Simulation summary

- Co4As3PSeS3 (space group #146): DFT-PBEsol effective mass of electrons 1.72 m_0